Simulation summary

RPBE predicts that tungsten in Im-3m (shear plane (123), shear direction [-1-11], remaining stresses zero) has a true shear stress (at 19.2% shear strain) of 16.5 GPa and a true shear stress (at 21% shear strain) of 15.7 GPa.
RPBE predicts that lithium niobate in R3c (LiNbO3-type phase, under pure shear stress on (0001) along [2-1-10]) has a true shear stress (at 12.2% shear strain) of 2.51 GPa and a true shear stress (at 14% shear strain) of 2.27 GPa.
RPBE predicts that aluminum nitride in P63mc (wurtzite, (0001)[1-100] shear at a fixed hydrostatic pressure of 4 GPa, other stress components relaxed, stress and strain relative to the hydrostatic state) has a true shear stress (at 21% shear strain) of 17.5 GPa, a true shear stress (at 24.5% shear strain) of 18.7 GPa, a true shear stress (at 28% shear strain) of 19.1 GPa, a true shear stress (at 31.5% shear strain) of 18.8 GPa and a true shear stress (at 35% shear strain) of 16.6 GPa.
RPBE predicts that gallium arsenide in F-43m (constant hydrostatic P = −2 GPa, (111)[11-2] shear, other σij relaxed, stress and strain referenced to the state under P alone) has a true shear stress (at 21% shear strain) of 4.56 GPa, a true shear stress (at 24.5% shear strain) of 4.93 GPa, a true shear stress (at 28% shear strain) of 5.21 GPa, a true shear stress (at 31.5% shear strain) of 5.37 GPa, a true shear stress (at 35% shear strain) of 5.41 GPa and a true shear stress (at 38.5% shear strain) of 5.40 GPa.
RPBE gives nickel in Fm-3m (shear plane (110), shear direction [1-10], remaining stresses zero) a true shear stress (at 19.2% shear strain) of 6.16 GPa and a true shear stress (at 21% shear strain) of 5.87 GPa.
PBEsol predicts that copper in Fm-3m (shear plane (111), shear direction [-1-12], remaining stresses zero) has a true shear stress (at 1.4% shear strain) of 0.58 GPa, a true shear stress (at 3.5% shear strain) of 1.57 GPa, a true shear stress (at 7% shear strain) of 3.44 GPa and a true shear stress (at 10.5% shear strain) of 5.44 GPa.
r²SCAN gives molybdenum in Im-3m ((112)[-1-11] shear at a constant hydrostatic pressure of 4 GPa, other stress components relaxed, stress and strain relative to the hydrostatic state) a true shear stress (at 1.4% shear strain) of 1.98 GPa, a true shear stress (at 3.5% shear strain) of 5.01 GPa, a true shear stress (at 7% shear strain) of 9.64 GPa, a true shear stress (at 10.5% shear strain) of 13.5 GPa, a true shear stress (at 14% shear strain) of 16.1 GPa and a true shear stress (at 17.5% shear strain) of 17.1 GPa.
PBEsol predicts that Si in Fd-3m (in shear on (111) along [11-2], other stresses relaxed) has a true shear stress (at 1.4% shear strain) of 0.74 GPa, a true shear stress (at 3.5% shear strain) of 1.78 GPa, a true shear stress (at 7% shear strain) of 3.31 GPa, a true shear stress (at 10.5% shear strain) of 4.50 GPa, a true shear stress (at 14% shear strain) of 5.33 GPa and a true shear stress (at 17.5% shear strain) of 5.98 GPa.
RPBE gives zinc oxide in P63mc (wurtzite, (10-10)[-12-10] shear, all other stress components relaxed) a true shear stress (at 21% shear strain) of 6.99 GPa, a true shear stress (at 24.5% shear strain) of 7.42 GPa, a true shear stress (at 26.2% shear strain) of 7.46 GPa, a true shear stress (at 28% shear strain) of 7.42 GPa, a true shear stress (at 29.8% shear strain) of 7.21 GPa and a true shear stress (at 31.5% shear strain) of 6.83 GPa.
r²SCAN predicts that barium titanate in P4mm (tetragonal perovskite structure, in shear on (010) along [100], other stresses relaxed) (remark: in r2SCAN the structure is unstable, or nearly so, even before it's strained; past the peak, where the crystal may have given way) has a true shear stress (at 23.2% shear strain) of 19.1 GPa.
r²SCAN predicts that strontium titanate in Pm-3m (cubic perovskite structure, relaxed shear deformation along [1-10] on (110)) (remark: in r2SCAN the structure is unstable, or nearly so, even before it's strained) has a true shear stress (at 1.4% shear strain) of 1.70 GPa, a true shear stress (at 3.5% shear strain) of 4.23 GPa, a true shear stress (at 7% shear strain) of 8.31 GPa, a true shear stress (at 10.5% shear strain) of 12.1 GPa, a true shear stress (at 14% shear strain) of 15.4 GPa and a true shear stress (at 17.5% shear strain) of 18.2 GPa.
PBEsol gives gold in Fm-3m (shear plane (001), shear direction [100], remaining stresses zero) (remark: so low a stress is rough, and there may be a later peak) a true shear stress (at 1.4% shear strain) of 0.46 GPa, a true shear stress (at 3.5% shear strain) of 1.07 GPa, a true shear stress (at 5.2% shear strain) of 1.32 GPa, a true shear stress (at 6.1% shear strain) of 1.38 GPa, a true shear stress (at 7% shear strain) of 1.35 GPa and a true shear stress (at 7.9% shear strain) of 1.33 GPa.
PBEsol predicts that zirconium diboride in P6/mmm (AlB2-type phase, under pure shear stress on (11-22) along [-1-123]) has a true shear stress (at 42% shear strain) of 40.8 GPa.
r²SCAN predicts that rhodium in Fm-3m (shear plane (111), shear direction [-1-12], remaining stresses zero) has a true shear stress (at 21% shear strain) of 20.8 GPa and a true shear stress (at 24.5% shear strain) of 20.3 GPa.
r²SCAN predicts that iron in Im-3m (shear plane (110), shear direction [1-11], remaining stresses zero) (remark: functionals differ widely for this metal) has a true shear stress (at 1.4% shear strain) of 0.68 GPa, a true shear stress (at 3.5% shear strain) of 1.62 GPa, a true shear stress (at 7% shear strain) of 2.50 GPa, a true shear stress (at 10.5% shear strain) of 3.80 GPa, a true shear stress (at 14% shear strain) of 4.90 GPa and a true shear stress (at 17.5% shear strain) of 5.44 GPa.
PBEsol predicts that carbon in Fd-3m (shear plane (001), shear direction [100], remaining stresses zero) has a true shear stress (at 1.4% shear strain) of 8.05 GPa, a true shear stress (at 3.5% shear strain) of 20.0 GPa, a true shear stress (at 7% shear strain) of 39.7 GPa, a true shear stress (at 10.5% shear strain) of 58.5 GPa, a true shear stress (at 14% shear strain) of 76.1 GPa and a true shear stress (at 17.5% shear strain) of 92.2 GPa.